Relaxed structures from a DFT study of an Al vacancy near the interface of pseudomorphic Al0.5Ga0.5N on GaN(0001)

They can include metastable forms and reference structures, such as a clean host or a free molecule. Learned potentials proposed many of the starting structures, and made any amorphous part.

A periodic cell (Al79Ga240N320, charge -3), relaxed in HSE06:
639
Lattice="12.7344 11.0283 0 -12.7344 11.0283 0 0 0 25.6158" pbc="T T T"
N 0.004 1.839 0.694
N -4.779 4.595 0.682
N -1.593 4.599 0.725
N 1.589 4.6 0.68
N 4.78 4.599 0.727
N -6.369 7.35 0.682
N -3.182 7.355 0.728
N -0.003 7.354 0.683
N 3.186 7.356 0.728
N 6.365 7.353 0.683
N -11.141 10.113 0.694
N -7.958 10.106 0.68
N -4.773 10.111 0.728
N -1.594 10.11 0.685
N 1.593 10.112 0.73
N 4.772 10.11 0.684
N 7.96 10.111 0.727
N 11.137 10.107 0.677
N -9.556 12.864 0.651
N -6.362 12.87 0.727
N -3.185 12.866 0.684
N 0.002 12.868 0.73
N 3.181 12.865 0.685
N 6.368 12.868 0.729
N 9.545 12.868 0.68
N -4.776 15.624 0.682
N -1.59 15.624 0.728
N 1.589 15.62 0.682
N 4.777 15.623 0.728
N -3.182 18.381 0.726
N -0.002 18.375 0.679
N 3.185 18.378 0.725
Ga -3.189 3.674 1.328
Ga 0.005 3.672 1.325
Ga 3.177 3.667 1.312
Ga -4.781 6.431 1.331
Ga -1.587 6.436 1.344
Ga 1.587 6.43 1.33
Ga 4.78 6.436 1.344
Ga -9.553 9.198 1.325
Ga -6.374 9.188 1.33
Ga -3.18 9.194 1.346
Ga -0.005 9.188 1.334
Ga 3.188 9.194 1.347
Ga 6.363 9.189 1.332
Ga 9.557 9.194 1.342
Ga -11.139 11.95 1.315
Ga -7.971 11.948 1.312
Ga -1.597 11.946 1.335
Ga 4.771 11.945 1.334
Ga 11.145 11.948 1.31
Ga -4.772 11.951 1.345
Ga 1.596 11.951 1.349
Ga 7.966 11.951 1.344
Ga -6.363 14.708 1.343
Ga -3.189 14.703 1.332
Ga 0.005 14.709 1.347
Ga 3.178 14.703 1.333
Ga 6.372 14.708 1.346
Ga -4.78 17.46 1.331
Ga -1.586 17.466 1.343
Ga 1.586 17.459 1.328
Ga 4.779 17.466 1.343
Ga 0.001 20.221 1.31
N -3.187 3.676 3.292
N 0.001 3.676 3.289
N 3.181 3.674 3.281
N -4.778 6.432 3.294
N -1.591 6.436 3.302
N 1.589 6.434 3.293
N 4.776 6.436 3.302
N -9.551 9.192 3.289
N -6.369 9.189 3.293
N -3.182 9.192 3.304
N -0.002 9.191 3.297
N 3.185 9.193 3.305
N 6.364 9.19 3.295
N 9.551 9.191 3.3
N -11.141 11.949 3.282
N -7.963 11.947 3.281
N -4.774 11.949 3.302
N -1.594 11.947 3.297
N 1.593 11.949 3.306
N 4.773 11.947 3.297
N 7.96 11.949 3.302
N 11.141 11.947 3.28
N -6.365 14.707 3.301
N -3.186 14.704 3.295
N 0.001 14.706 3.304
N 3.181 14.704 3.296
N 6.368 14.706 3.303
N -4.778 17.461 3.294
N -1.591 17.462 3.301
N 1.589 17.46 3.292
N 4.777 17.462 3.301
N -0.001 20.218 3.28
Ga 0 1.836 3.915
Ga -4.774 4.596 3.933
Ga -1.591 4.593 3.923
Ga 1.592 4.593 3.922
Ga 4.771 4.593 3.923
Ga -6.367 7.353 3.932
Ga -3.185 7.351 3.93
Ga 0 7.352 3.933
Ga 3.182 7.351 3.93
Ga 6.367 7.353 3.933
Ga -11.145 10.111 3.915
Ga -7.962 10.112 3.922
Ga -4.778 10.109 3.929
Ga -1.592 10.11 3.936
Ga 1.59 10.109 3.933
Ga 4.776 10.11 3.936
Ga 7.958 10.109 3.929
Ga 11.146 10.112 3.921
Ga -9.553 12.866 3.919
Ga -6.372 12.865 3.924
Ga -3.185 12.868 3.935
Ga -0.002 12.867 3.933
Ga 3.184 12.868 3.937
Ga 6.367 12.866 3.931
Ga 9.555 12.866 3.926
Ga -4.776 15.625 3.933
Ga -1.594 15.624 3.931
Ga 1.592 15.626 3.934
Ga 4.774 15.624 3.931
Ga -3.185 18.381 3.928
Ga 0.001 18.385 3.926
Ga 3.181 18.383 3.923
N -0.001 1.838 5.875
N -4.776 4.596 5.89
N -1.593 4.595 5.883
N 1.591 4.595 5.881
N 4.773 4.595 5.883
N -6.368 7.352 5.889
N -3.185 7.352 5.889
N -0.001 7.353 5.89
N 3.182 7.353 5.888
N 6.366 7.353 5.89
N -11.144 10.11 5.875
N -7.96 10.11 5.881
N -4.776 10.109 5.888
N -1.593 10.11 5.893
N 1.59 10.11 5.892
N 4.774 10.11 5.893
N 7.957 10.109 5.887
N 11.142 10.11 5.88
N -9.552 12.866 5.878
N -6.369 12.866 5.883
N -3.185 12.867 5.892
N -0.002 12.867 5.892
N 3.183 12.867 5.894
N 6.366 12.867 5.89
N 9.55 12.866 5.884
N -4.776 15.624 5.89
N -1.593 15.623 5.89
N 1.591 15.624 5.891
N 4.774 15.623 5.89
N -3.185 18.38 5.887
N -0.001 18.381 5.885
N 3.182 18.38 5.883
Ga -3.183 3.675 6.523
Ga -0.001 3.673 6.519
Ga 3.182 3.674 6.52
Ga -4.776 6.433 6.527
Ga -1.593 6.431 6.525
Ga 1.591 6.431 6.523
Ga 4.774 6.431 6.525
Ga -9.554 9.192 6.519
Ga -6.37 9.191 6.522
Ga -3.186 9.19 6.528
Ga -0.001 9.19 6.528
Ga 3.182 9.189 6.528
Ga 6.367 9.19 6.527
Ga 9.551 9.191 6.522
Ga -11.145 11.947 6.517
Ga -7.963 11.948 6.52
Ga -4.779 11.947 6.525
Ga -1.594 11.948 6.529
Ga 1.59 11.948 6.53
Ga 4.776 11.948 6.529
Ga 7.96 11.947 6.525
Ga 11.144 11.948 6.52
Ga -6.37 14.703 6.523
Ga -3.185 14.706 6.528
Ga -0.002 14.706 6.529
Ga 3.183 14.706 6.529
Ga 6.366 14.705 6.528
Ga -4.776 17.462 6.527
Ga -1.593 17.463 6.525
Ga 1.591 17.464 6.524
Ga 4.773 17.463 6.525
Ga 0.001 20.221 6.52
N -3.185 3.676 8.476
N -0.003 3.674 8.473
N 3.182 3.675 8.471
N -4.776 6.433 8.481
N -1.594 6.433 8.481
N 1.59 6.434 8.475
N 4.773 6.433 8.48
N -9.554 9.19 8.473
N -6.368 9.189 8.475
N -3.186 9.19 8.484
N -0.002 9.191 8.483
N 3.182 9.19 8.485
N 6.366 9.19 8.482
N 9.548 9.189 8.477
N -11.145 11.946 8.469
N -7.961 11.947 8.471
N -4.778 11.947 8.481
N -1.594 11.948 8.484
N 1.59 11.948 8.487
N 4.774 11.948 8.483
N 7.958 11.947 8.481
N 11.142 11.947 8.471
N -6.369 14.704 8.477
N -3.186 14.705 8.482
N -0.002 14.705 8.486
N 3.182 14.706 8.483
N 6.366 14.705 8.484
N -4.778 17.461 8.481
N -1.594 17.462 8.481
N 1.59 17.462 8.477
N 4.774 17.462 8.481
N -0.001 20.219 8.471
Ga 0 1.835 9.123
Ga -4.773 4.595 9.122
Ga -1.592 4.591 9.122
Ga 1.59 4.593 9.114
Ga 4.771 4.592 9.121
Ga 3.18 7.349 9.123
Ga -6.368 7.354 9.121
Ga -3.186 7.35 9.124
Ga 0 7.35 9.12
Ga 6.365 7.351 9.122
Ga -11.146 10.112 9.123
Ga -7.962 10.11 9.114
Ga -4.781 10.109 9.123
Ga -1.594 10.109 9.122
Ga 1.589 10.108 9.125
Ga 4.776 10.109 9.122
Ga 7.959 10.108 9.122
Ga 11.144 10.111 9.117
Ga -9.555 12.864 9.12
Ga -6.374 12.865 9.121
Ga -3.188 12.867 9.122
Ga -0.004 12.867 9.125
Ga 3.184 12.869 9.123
Ga 6.367 12.866 9.124
Ga 9.555 12.866 9.119
Ga -4.78 15.623 9.123
Ga -1.596 15.625 9.125
Ga 1.591 15.628 9.123
Ga 4.774 15.625 9.125
Ga -3.186 18.381 9.123
Ga 0 18.385 9.12
Ga 3.18 18.383 9.122
N -0.003 1.835 11.068
N -4.772 4.595 11.074
N -1.596 4.593 11.072
N 1.59 4.599 11.056
N 4.771 4.594 11.07
N -6.365 7.352 11.071
N -3.187 7.351 11.079
N 0 7.354 11.071
N 3.179 7.35 11.077
N 6.366 7.353 11.073
N -11.148 10.109 11.068
N -7.957 10.107 11.056
N -4.78 10.108 11.077
N -1.592 10.111 11.074
N 1.587 10.108 11.081
N 4.775 10.111 11.074
N 7.954 10.107 11.076
N 11.141 10.108 11.059
N -9.553 12.865 11.062
N -6.372 12.865 11.07
N -3.185 12.867 11.074
N -0.005 12.866 11.081
N 3.184 12.869 11.075
N 6.364 12.864 11.079
N 9.552 12.868 11.066
N -4.779 15.623 11.074
N -1.598 15.622 11.079
N 1.592 15.626 11.075
N 4.773 15.622 11.08
N -3.19 18.378 11.076
N 0 18.38 11.067
N 3.179 18.378 11.072
Ga -3.18 3.671 11.729
Ga 0.004 3.671 11.716
Ga 3.174 3.672 11.721
Ga -4.779 6.431 11.725
Ga -1.59 6.428 11.715
Ga 1.587 6.424 11.724
Ga 4.773 6.428 11.716
Ga -9.553 9.197 11.717
Ga -6.377 9.191 11.725
Ga -3.187 9.191 11.713
Ga -0.005 9.186 11.723
Ga 3.184 9.188 11.713
Ga 6.365 9.188 11.724
Ga 9.556 9.193 11.713
Ga -11.145 11.946 11.741
Ga -7.968 11.942 11.722
Ga -4.783 11.949 11.716
Ga -1.599 11.947 11.723
Ga 1.592 11.949 11.712
Ga 4.773 11.946 11.723
Ga 7.966 11.948 11.713
Ga 11.145 11.943 11.731
Ga -6.376 14.701 11.72
Ga -3.192 14.703 11.725
Ga -0.001 14.71 11.714
Ga 3.18 14.707 11.725
Ga 6.371 14.706 11.714
Ga -4.781 17.459 11.725
Ga -1.59 17.467 11.714
Ga 1.588 17.469 11.729
Ga 4.773 17.467 11.716
Ga -0.003 20.223 11.732
N 0.035 3.706 13.642
N -9.508 9.205 13.642
N -3.21 3.656 13.687
N 3.144 3.675 13.658
N -4.803 6.413 13.687
N 1.56 6.425 13.684
N -1.562 6.455 13.661
N 4.803 6.452 13.662
N -6.392 9.167 13.684
N -3.153 9.21 13.662
N -0.032 9.177 13.686
N 3.212 9.211 13.663
N 6.332 9.174 13.685
N 9.571 9.202 13.659
N -7.98 11.914 13.658
N -1.623 11.931 13.686
N 4.742 11.931 13.686
N 11.1 11.916 13.667
N -11.112 11.965 13.667
N -4.747 11.965 13.661
N 1.62 11.967 13.663
N 7.985 11.964 13.658
N -6.346 14.718 13.665
N -3.219 14.685 13.687
N 0.028 14.724 13.664
N 3.152 14.689 13.687
N 6.4 14.72 13.663
N -4.812 17.441 13.687
N 1.56 17.447 13.688
N -1.567 17.475 13.659
N 4.808 17.476 13.661
N -0.048 20.197 13.667
Al -4.769 4.59 14.276
Ga -1.572 4.585 14.301
Al 1.587 4.587 14.274
Ga 4.757 4.583 14.308
Al -0.003 7.35 14.273
Ga 3.184 7.349 14.287
Al 6.36 7.349 14.273
Al -6.369 7.35 14.274
Ga -3.179 7.352 14.287
Al -7.969 10.11 14.274
Ga -4.779 10.113 14.287
Al -1.596 10.11 14.272
Ga 1.593 10.111 14.285
Al 4.772 10.109 14.271
Ga 7.963 10.111 14.286
Al 11.145 10.11 14.273
Al -9.552 12.866 14.316
Ga -6.389 12.859 14.308
Al -3.193 12.864 14.273
Ga 0 12.872 14.285
Al 3.181 12.869 14.272
Ga 6.374 12.866 14.287
Al 9.563 12.857 14.285
Al -4.79 15.617 14.275
Ga -1.596 15.628 14.288
Al 1.589 15.632 14.276
Ga 4.781 15.629 14.287
Ga -3.183 18.381 14.288
Al -0.004 18.394 14.286
Ga 3.185 18.402 14.302
Ga 0.016 1.833 14.363
Ga -11.14 10.126 14.363
N -9.355 12.981 16.094
N -0.209 1.995 16.192
N -4.81 4.577 16.169
N 1.554 4.594 16.165
N -1.592 4.673 16.247
N -6.39 7.326 16.169
N -0.033 7.349 16.168
N 6.335 7.349 16.167
N -3.161 7.387 16.242
N 3.209 7.382 16.243
N -11.112 9.848 16.192
N -7.981 10.078 16.165
N -4.742 10.125 16.243
N -1.622 10.095 16.168
N 1.619 10.133 16.242
N 4.737 10.094 16.167
N 7.978 10.123 16.243
N 11.091 10.079 16.162
N -3.203 12.841 16.167
N 3.146 12.848 16.166
N 9.457 12.845 16.167
N 0.031 12.883 16.242
N 6.378 12.876 16.243
N -4.809 15.605 16.169
N -1.576 15.621 16.244
N 1.558 15.597 16.168
N 4.813 15.62 16.242
N -0.068 18.307 16.167
N 3.249 18.339 16.247
N -3.167 18.389 16.244
N 4.824 4.661 16.25
N -6.288 12.88 16.25
Ga 3.167 3.637 16.806
Ga -3.176 3.66 16.799
Al -0.016 3.675 16.799
Ga -4.779 6.426 16.809
Ga 1.582 6.418 16.809
Al 4.782 6.448 16.808
Al -1.594 6.459 16.81
Al -9.56 9.176 16.799
Ga -6.386 9.189 16.809
Al -3.183 9.201 16.807
Ga -0.009 9.188 16.811
Al 3.186 9.195 16.806
Ga 6.358 9.189 16.811
Al 9.56 9.195 16.804
Al -4.763 11.949 16.808
Ga -1.598 11.944 16.811
Ga 4.758 11.943 16.81
Al 7.951 11.948 16.808
Ga -8.002 11.953 16.806
Al 1.596 11.954 16.806
Ga 11.147 11.953 16.797
Al -6.38 14.7 16.799
Ga -3.204 14.691 16.809
Al 0.003 14.711 16.805
Ga 3.173 14.704 16.808
Al 6.38 14.699 16.806
Al -1.599 17.45 16.807
Al 4.796 17.445 16.809
Ga -4.794 17.454 16.808
Ga 1.579 17.475 16.798
Ga 0.006 20.217 16.797
N 0.025 3.722 18.705
N -1.561 6.471 18.708
N 4.809 6.468 18.707
N -9.5 9.188 18.705
N -3.148 9.215 18.704
N 3.215 9.216 18.703
N 9.574 9.204 18.704
N -4.73 11.963 18.707
N 1.625 11.969 18.702
N 7.977 11.964 18.706
N -6.335 14.725 18.703
N 0.032 14.722 18.702
N 6.403 14.719 18.703
N -1.571 17.467 18.705
N 4.821 17.467 18.707
N -3.217 3.659 18.769
N 3.154 3.675 18.78
N -4.803 6.415 18.773
N 1.559 6.425 18.775
N -6.393 9.168 18.775
N -0.031 9.179 18.773
N 6.33 9.176 18.773
N -7.976 11.923 18.78
N -1.619 11.93 18.773
N 4.737 11.93 18.773
N 11.084 11.92 18.77
N -3.22 14.681 18.773
N 3.152 14.684 18.771
N -4.814 17.442 18.773
N 1.559 17.439 18.769
N -0.053 20.18 18.77
N -11.116 11.963 19.244
Ga -0.004 1.844 19.3
Al -4.775 4.589 19.332
Ga -1.581 4.603 19.331
Al 1.584 4.584 19.334
Ga 4.775 4.601 19.329
Al -6.371 7.348 19.336
Ga -3.176 7.362 19.338
Al -0.005 7.351 19.337
Ga 3.189 7.357 19.336
Al 6.359 7.352 19.337
Ga -11.14 10.102 19.299
Al -7.973 10.109 19.333
Ga -4.772 10.115 19.337
Al -1.598 10.108 19.338
Ga 1.599 10.117 19.338
Al 4.768 10.107 19.337
Ga 7.968 10.114 19.336
Al 11.142 10.109 19.328
Al -9.55 12.868 19.35
Ga -6.364 12.866 19.329
Al -3.19 12.861 19.338
Ga 0.008 12.874 19.337
Al 3.176 12.865 19.337
Ga 6.373 12.869 19.339
Al 9.545 12.859 19.329
Al -4.789 15.618 19.333
Ga -1.59 15.625 19.337
Al 1.585 15.625 19.331
Ga 4.787 15.625 19.337
Ga -3.179 18.385 19.334
Al -0.012 18.377 19.328
Ga 3.194 18.385 19.331
N -4.814 4.577 21.231
N 1.556 4.583 21.237
N -6.399 7.329 21.234
N -0.036 7.34 21.235
N 6.336 7.341 21.234
N -7.989 10.086 21.237
N -1.626 10.092 21.234
N 4.738 10.092 21.234
N 11.102 10.086 21.232
N -3.209 12.845 21.235
N 3.146 12.846 21.233
N 9.494 12.85 21.23
N -4.806 15.606 21.232
N 1.557 15.597 21.23
N -0.043 18.339 21.229
N -0.044 1.901 21.322
N -1.575 4.634 21.303
N 4.821 4.636 21.302
N -3.157 7.378 21.305
N 3.214 7.377 21.304
N -11.112 10.04 21.322
N -4.742 10.128 21.305
N 1.622 10.131 21.303
N 7.986 10.128 21.304
N -9.494 12.9 21.272
N -6.311 12.889 21.302
N 0.033 12.883 21.303
N 6.39 12.883 21.305
N -1.563 15.633 21.303
N 4.807 15.632 21.303
N -3.156 18.396 21.303
N 3.223 18.376 21.302
Al -11.137 11.951 21.586
Ga -3.191 3.67 21.856
Al -0.008 3.686 21.865
Ga 3.188 3.687 21.869
Ga -4.785 6.427 21.862
Al -1.59 6.443 21.866
Ga 1.582 6.426 21.861
Al 4.784 6.444 21.864
Al -9.547 9.179 21.864
Ga -6.38 9.186 21.861
Al -3.18 9.197 21.867
Ga -0.01 9.186 21.865
Al 3.188 9.195 21.867
Ga 6.359 9.189 21.864
Al 9.559 9.195 21.862
Ga -7.949 11.946 21.869
Ga -1.599 11.943 21.866
Ga 4.763 11.943 21.865
Ga 11.126 11.949 21.857
Al -4.765 11.952 21.865
Al 1.597 11.952 21.868
Al 7.961 11.952 21.864
Al -6.362 14.709 21.86
Ga -3.195 14.698 21.863
Al 0.005 14.708 21.865
Ga 3.173 14.7 21.863
Al 6.374 14.705 21.866
Ga -4.785 17.457 21.862
Al -1.589 17.46 21.863
Ga 1.581 17.458 21.855
Al 4.783 17.458 21.864
Ga -0.008 20.203 21.856
N -11.105 11.969 23.667
N -3.219 3.658 23.825
N 0.034 3.714 23.768
N 3.152 3.675 23.834
N -4.807 6.413 23.827
N 1.558 6.424 23.828
N -1.558 6.461 23.766
N 4.812 6.461 23.765
N -9.502 9.201 23.767
N -6.394 9.167 23.827
N -3.146 9.214 23.767
N -0.033 9.176 23.829
N 3.218 9.216 23.766
N 6.331 9.174 23.828
N 9.58 9.208 23.763
N -7.977 11.922 23.834
N -1.623 11.929 23.829
N 4.739 11.929 23.829
N 11.097 11.923 23.828
N -4.734 11.968 23.766
N 1.627 11.969 23.766
N 7.99 11.968 23.765
N -6.33 14.727 23.763
N -3.218 14.684 23.828
N 0.035 14.724 23.765
N 3.15 14.684 23.827
N 6.403 14.724 23.765
N -4.811 17.442 23.827
N 1.558 17.439 23.824
N -1.559 17.478 23.764
N 4.814 17.477 23.765
N -0.044 20.191 23.828
Ga 0.028 1.829 24.323
Ga -11.137 10.139 24.323
Al -9.571 12.855 24.339
Al -4.776 4.593 24.395
Ga -1.585 4.598 24.383
Al 1.588 4.598 24.392
Ga 4.78 4.6 24.385
Al -6.369 7.349 24.395
Ga -3.178 7.357 24.387
Al -0.004 7.353 24.396
Ga 3.189 7.357 24.386
Al 6.364 7.353 24.396
Al -7.96 10.105 24.392
Ga -4.77 10.113 24.386
Al -1.595 10.109 24.399
Ga 1.597 10.114 24.39
Al 4.772 10.109 24.398
Ga 7.965 10.114 24.386
Al 11.139 10.108 24.387
Ga -6.362 12.87 24.385
Al -3.187 12.865 24.398
Ga 0.006 12.871 24.39
Al 3.18 12.866 24.399
Ga 6.373 12.87 24.388
Al 9.55 12.864 24.392
Al -4.78 15.622 24.395
Ga -1.588 15.627 24.387
Al 1.588 15.624 24.395
Ga 4.782 15.626 24.387
Ga -3.178 18.384 24.384
Al -0.003 18.381 24.391
Ga 3.188 18.385 24.383
